Simulation summary

Within LAK on r²SCAN geometries, an O atom (bonded to 4 In; 3.08 Å from the defect) at an O vacancy holding one H (charge +1; as H on metal; the missing O was bonded to 2 In and 1 Ga; nearest metals In at 1.9 Å, In at 2.1 Å, Ga at 2.6 Å, Ga at 3.1 Å and Ga at 3.3 Å) in amorphous In-Ga mixed oxide with a molar In-to-Ga ratio of 2:1 (remark: such values missed their lab check; a learned potential made the glass) is found to have a ¹⁷O quadrupolar coupling constant C_Q of 1.51 MHz.
the reaction Ir(acac)(CO)2(g) + [Al(N(CH3)2)3]2(g) → IrAl(s) + Al(N(CH3)2)2(acac)(g) + 2 HN(CH3)2(g) + 2 CH3NCH2(g) + 2 CO(g) (acac: acetylacetonate) was studied in optB88-vdW//rev-vdW-DF2 (remark: this method missed its lab check, putting depositions too far uphill), where its reaction energy without zero-point or thermal corrections equals 3.01 eV, its ΔG_rxn (200 °C, each gas at 1 bar) equals -1.28 eV, its ΔG_rxn (300 °C, each gas at 1 bar) equals -2.10 eV and its ΔG_rxn (400 °C, each gas at 1 bar) equals -2.91 eV.
Within LDA, Ti-doped tetragonal ZrO2 (P42/nmc) with 6.25% of the cation sites substituted (on a (111) polar-phase template at -3% epitaxial strain, in its own energetically favored orientation, one Zr30Ti2O64 quasirandom configuration) (remark: not checked against measurements; the tetragonal cell is distorted, and is tetragonal only on average) is found to have a theoretical band gap (counting any defect levels) of 3.41 eV.
Within optB88-vdW//PBE0-D3(BJ), the gas-phase reaction Al(CH3CH(CH2)CH3)2(EtCp) → Al(CH3CH(CH2)CH3)(EtCp) + CH3CH(CH2)CH3 (remark: not checked against measurements) is found to have a reaction enthalpy at 298 K of 290.7 kJ mol⁻¹.
interstitial O in amorphous In-Ga oxide (In:Ga = 1:5) (at a site where it rests at charge 0 as a peroxide ion, with O bonded to Ga at 1.95 Å, Ga at 1.98 Å, and O bonded to Ga at 1.92 Å, In at 2.58 Å) was studied in r2SCAN (remark: a learned potential made the glass; not checked against measurements, and a related check on crystals missed; one site in one model), where its (0/2-) level relative to the valence band maximum equals 0.67 eV.
Within HSE06-D3(BJ)//r²SCAN+rVV10, the reaction O-H* + Mo(cht)(CO)3 → O-Mo(CO)3(cht·H)* (Mo(cht)(CO)3 = tricarbonyl(cycloheptatriene)molybdenum) on Cu2O(100) with 5.6 bridging OH/nm² (model of native copper oxide) (1.43 nm² surface unit cell) (remark: not checked against measurements) is found to have a final-state energy with products adsorbed, relative to reactants at infinite separation of -0.44 eV.
Within r²SCAN+rVV10, the reaction 1/2 H2(g) → H(surface) on initially bare Al(100), after adsorbing 6.3 H per nm² (1.27 nm² cell) (remark: this method missed its lab check) is found to have a mean energy of reaction for building up this coverage from zero of -0.04 eV and an interval-averaged reaction energy (coverage from 3.1/nm² to the current coverage) of -0.05 eV.
An O atom (bonded to 1 In and 2 Ga; 2.85 Å from the defect) at interstitial H (charge -1; as a hydroxyl; nearest metals Zn at 2.3 Å, Ga at 2.5 Å, Zn at 2.6 Å, In at 2.8 Å and Zn at 2.9 Å) in amorphous 4:2:3 indium-gallium-zinc oxide was studied in r2SCAN (remark: not checked against measurements; a learned potential made the glass; it may ionize in a larger cell; metals trap two of the electrons, and in HSE06 such forms are almost never as stable as charge +1; includes a lasting rearrangement of the glass; without the cell's charged background, about 0.2 eV higher per unit of positive charge; with the core hole its sign may differ), where its initial-state O 1s core-level shift (CLS) from the mean O binding energy in the defect-free film equals 0.39 eV and its initial-state oxygen 1s core-electron binding energy minus that of the same atom without the defect equals 0.01 eV.
an unsupported (001) nanosheet comprising 6 cationic layers of m-Hf0.5Zr0.5O2 (P21/c) (alternating Hf and Zr planes, 2×1 supercell, clean surfaces) was studied in r²SCAN+rVV10 (remark: not checked against measurements), where its average metal–oxygen bond distance for O bonded to 2 cations on the side with the higher vacuum level equals 1.97 angstrom, its mean atoms-in-molecules (AIM) charge per O atom bonded to 2 cations at the face whose vacuum level lies higher equals -1.22 e, its average metal–oxygen bond distance for O bonded to 3 cations on the side with the higher vacuum level equals 2.11 angstrom, its mean atoms-in-molecules (AIM) charge per O atom bonded to 3 cations at the face whose vacuum level lies higher equals -1.33 e, its average metal–oxygen bond distance for O bonded to 4 cations on the side with the higher vacuum level equals 2.23 angstrom and its mean atoms-in-molecules (AIM) charge per O atom bonded to 4 cations at the face whose vacuum level lies higher equals -1.38 e.
Within transition-state theory on rev-vdW-DF2//r²SCAN+rVV10, the reaction [C5H6O2]H* + Hf(OtBu)4 → [C5H6O2]Hf(OtBu)3* + tBuOH (Hf(OtBu)4 = tetrakis(tert-butoxo)hafnium) at a full inhibitor layer of acetylacetone (enol) (bound by Hacac → C5H7O2* + ½ H2; 2.5 per nm²) on Ru (0001), bare (lateral cell area 1.57 nm², under 10 Pa of gas) (remark: not checked against measurements; with estimated vibrations) is found to have an Arrhenius parameter Ea for the rate constant from the adsorbed state at 250 °C of 0.89 eV, a log k (base 10, k in s⁻¹) for the surface reaction from the adsorbed state at 250 °C of 3.2, a log10 of the reverse rate constant in s⁻¹ at 250 °C of 8.2, a −kB d ln k_des/d(1/T) of the gaseous product at 250 °C of 0.91 eV, a 250 °C desorption rate constant of the gaseous product, as log10(k/s⁻¹) of 5.6 and a base-10 logarithm of the reactive sticking coefficient, 250 °C of -11.8.
the gas-phase dissociative electron attachment e⁻ + NbEtF4 → NbEtF3 + F⁻ was studied in B2GP-PLYP-D3(BJ)//ωB97X-D3(BJ) (remark: not checked against measurements), where its minimum energy thermochemically required for the reaction at 0 K equals 2.03 eV.
the reaction cyclo[C(CHC)CHCHCHCHCH]* + O* → cyclo[C(CC)CHCHCHCHCH]* + OH* on Mo(111) was studied in rev-vdW-DF2 (remark: this method missed its lab check), where its energy barrier measured from the isolated adsorbed reactants equals 1.55 eV.
Cu_Hf in monoclinic HfO2 (charge -2, spin 1/2, about C1 symmetry, nucleus: Cu with 4 O at 1.91 to 2.11 Å, part of the defect and with the most spin) was studied in DD-PBE0 on HSE06 geometries (remark: transition-metal guests' couplings missed their lab check; much of the isotropic part may be the PAW potential's error; the orbital term is left out, and may be large), where its isotropic hyperfine coupling constant a_iso for ⁶³Cu equals -306 MHz.
the gas-phase abstraction SiHCl3 + Cl → SiCl3 + HCl was studied in r²SCAN-D4//ωB97X-D3(BJ), where its enthalpy of reaction at 298 K equals -63.2 kJ mol⁻¹.
Within DLPNO-CCSD(T)/CBS//B3LYP-D4 plus ωB97M-V/SMD solvation with no outer waters, the aqueous equilibrium [Ge(OH)6]²⁻ + C2H2O4 ⇌ [Ge(C2O4)(OH)4]²⁻ + 2 H2O (ligand, in any protonation state: oxalate) (remark: not checked against measurements, and ωB97M-V/SMD's mean absolute error on binding constants is 8.1 log units) is found to have a log10(Keq) at T = 25 °C of 27.1.
the formation of Mo(HCOO)(OH)Br2 from MoO2Br2 and HCHO via gas-phase addition was studied in ωB97X-D3(BJ), where its Mo partial charge in the first reactant (Hirshfeld scheme) equals 0.83 e, its R_H–C (reacting bond in reactant 2) equals 1.12 angstrom and its Mayer bond order in reactant 2 of the H–C bond involved in the reaction equals 0.94.
An O atom (bonded to 2 In and 1 Zn; 3.79 Å from the defect) at an O vacancy holding one H (charge -1; as H on metal; the missing O was bonded to 2 Ga and 2 Zn; nearest metals Zn at 1.3 Å, Zn at 1.6 Å, Ga at 2.3 Å, In at 2.8 Å and Ga at 3.2 Å) in non-crystalline InGaZnO4 formed by cooling at 3 kelvin per picosecond was studied in r2SCAN (remark: such values missed their lab check; a learned potential made the glass; it may ionize in a larger cell; metals trap two of the electrons, and in HSE06 such forms are almost never as stable as charge +1), where its ¹⁷O quadrupolar coupling constant C_Q equals 4.74 MHz and its EFG asymmetry parameter η equals 0.84.
Within r²SCAN+rVV10//rev-vdW-DF2, the elementary step CH2* → CH* + H* at the Al/Sc-terminated (111) surface of Al3Sc (remark: not checked against measurements) is found to have a reaction energy with each species adsorbed separately of 0.41 eV.
Within r2SCAN, a nearest-neighbor H_i–Te_Si pair in diamond cubic Si in Fd-3m, no. 227 (q = +1) (remark: such values missed their lab check; one k-point can split like atoms by about 0.3 eV; the frozen core may make Si's shifts 10 to 20% too large) is found to have an initial-state Si 2p core-level binding energy shift relative to the pristine crystal for an atom 0.8 Å from the defect center of 0.08 eV, an initial-state Si 2p core-level shift (CLS) in binding energy vs. pristine bulk, mean over 3 atoms 2.5 Å from the defect centre of 0.14 eV, an initial-state Si 2p core-level shift (CLS) in binding energy vs. pristine bulk, mean over 3 atoms 3.9 Å from the defect centre of 0.14 eV, an initial-state Si 2p core-level shift (CLS) in binding energy vs. pristine bulk, mean over 3 atoms 4.1 Å from the defect centre of 0.93 eV, an initial-state Si 2p core-level shift (CLS) in binding energy vs. pristine bulk, mean over 3 atoms 4.5 Å from the defect centre of 0.15 eV and an initial-state Si 2p core-level shift (CLS) in binding energy vs. pristine bulk, mean over 6 atoms 4.6 Å from the defect centre of 0.36 eV.
The etch step (*O)3Si(OH) + HF(g) + NH3(g) → (*O)2SiF(OH) + *OH + NH3(g) (HF breaking the Si-O back bond, with NH3 as the proton's relay) on α-quartz SiO2(10-10) with 7.6 vicinal silanols per nm² (1.31 nm² supercell) was studied in HSE06-D3(BJ)//r²SCAN+rVV10 with a ωB97M-V cluster correction (remark: not checked against measurements; a better way to the gas may need less), where its desorption energy of the gas-phase product equals 0.49 eV.
Within optB88-vdW//r²SCAN+rVV10, the reaction O-[C3H9Si]* + AlMe3 → O-AlMe2* + [C3H9Si]Me (AlMe3 = trimethylaluminium) at a full inhibitor layer of (dimethylamino)trimethylsilane (bound by SiMe3(NMe2) + H* → SiC3H9* + C2H7N; 2.7 per nm²) on amorphous Al2O3 with 7.2 OH per nm² (1.11 nm² cell) (remark: not checked against measurements; one patch of a glass that a learned potential made; the slab has a lower form) is found to have a ΔETS (vs. separated reactants) of 0.49 eV, a ΔE‡ (from the adsorbed state) of 1.38 eV, a final-state energy with products adsorbed, relative to reactants at infinite separation of -0.71 eV and a reaction energy including product desorption, relative to the separated reactants of 0.07 eV.
A Zn atom (bonded to 5 O; to 4 O without the defect; 2.47 Å from the defect) at interstitial H (charge -1; as a hydroxyl; nearest metals Zn at 2.5 Å, Zn at 2.6 Å, In at 2.6 Å, In at 2.6 Å and In at 2.8 Å) in amorphous In-Zn mixed oxide with a molar In-to-Zn ratio of 2:1 was studied in LAK on r²SCAN geometries (remark: such values missed their lab check; a learned potential made the glass; it may ionize in a larger cell; metals trap two of the electrons, and in HSE06 such forms are almost never as stable as charge +1; includes a lasting rearrangement of the glass), where its ⁶⁷Zn NMR quadrupolar coupling parameter C_Q equals 17.0 MHz.
Within RPBE on r²SCAN+rVV10 geometries, a shorted capacitor of tetragonal (P4mm) PbTiO3 (001) between RuO2-ended SrRuO3(001) electrodes (17 cation planes thick, ending in PbO, cubic perovskite SrRuO3 strained to fit the film, abrupt single-domain model, with Sr in place of all the outermost cations at its top interface) (remark: not checked against measurements) is found to have an energy asymmetry between the polar states, E(Pup) − E(P_down) of -0.01 J/m2.
thiospinel CuZr2S4 (after r2SCAN structural relaxation) was studied in r²SCAN+SOC, where its ballistic-limit conductance per cross-sectional area, current crossing the (001) plane equals 0.318 ×10¹⁵ S/m², its ballistic-limit conductance per cross-sectional area, current crossing the (110) plane equals 0.343 ×10¹⁵ S/m² and its ballistic-limit conductance per cross-sectional area, current crossing the (111) plane equals 0.353 ×10¹⁵ S/m².